First-principles data

TaNb2Pd (Cmmm, no. 65) / r²SCAN / shear modulus μ: 63 GPa / elastic modulus: 171 GPa
La5PdSe4 (I4/m, no. 87) / r²SCAN / shear modulus μ: 29 GPa / elastic modulus: 77 GPa
Ca16TiSi7O32 (P1, no. 1) / r²SCAN / shear modulus μ: 53 GPa / elastic modulus: 137 GPa
La3CuSiS7 (P63) / r2SCAN+rVV10 / shear modulus μ: 37 GPa / elastic modulus: 94 GPa
ZrMoO4 (I41/amd, no. 141) / r2SCAN+U / shear modulus μ: 141 GPa / elastic modulus: 360 GPa
HfFeAl5 (P4/mmm, no. 123) / r²SCAN / shear modulus μ: 82 GPa / elastic modulus: 197 GPa
xenotime-type lutetium arsenate / r²SCAN / shear modulus μ: 68 GPa / elastic modulus: 177 GPa
Co(ClO4)2 (R-3) / r²SCAN / shear modulus μ: 14 GPa / elastic modulus: 31 GPa
BaMg2Si2O7 (Cmcm, no. 63) / r2SCAN+rVV10 / shear modulus μ: 31 GPa / elastic modulus: 82 GPa
YNbN2 (P63/mmc) / r²SCAN / shear modulus μ: 167 GPa / elastic modulus: 409 GPa
Y2Zn5Al3 (Ibam, no. 72) / r²SCAN / shear modulus μ: 48 GPa / elastic modulus: 122 GPa
MgPtBi (F-43m, no. 216) / r²SCAN / shear modulus μ: 33 GPa / elastic modulus: 88 GPa
Hf5Au3 (P4/mmm) / r²SCAN / shear modulus μ: 45 GPa / elastic modulus: 123 GPa
Sr2CuSn6 (Amm2, no. 38) / r²SCAN / shear modulus μ: 29 GPa / elastic modulus: 71 GPa
LiMgSb (F-43m) / r²SCAN / shear modulus μ: 18 GPa / elastic modulus: 48 GPa
Ca24RhRu5O36 (P-3, no. 147) / r²SCAN / shear modulus μ: 60 GPa / elastic modulus: 155 GPa
Pt3Zn2 (P-3m1) / r²SCAN / shear modulus μ: 42 GPa / elastic modulus: 116 GPa
TmMoO4 (P-1, no. 2) / r²SCAN / shear modulus μ: 61 GPa / elastic modulus: 155 GPa
Bi2Sn3Te2S4 (R-3m) / r2SCAN+rVV10 / shear modulus μ: 23 GPa / elastic modulus: 57 GPa
HfNb3C4 (Pm-3m, no. 221) / LDA / shear modulus μ: 222 GPa / elastic modulus: 539 GPa
NbGa31Sb8As24 (R3m, no. 160) / r2SCAN+rVV10 / shear modulus μ: 41 GPa / elastic modulus: 103 GPa
CsDyZnSe3 (Cmcm, no. 63) / r2SCAN+rVV10 / shear modulus μ: 20 GPa / elastic modulus: 48 GPa
Cu7Zn4Ge (P-1) / r²SCAN / shear modulus μ: 38 GPa / elastic modulus: 105 GPa
sodalite-type Ca4Al6O12Te / r²SCAN / shear modulus μ: 31 GPa / elastic modulus: 83 GPa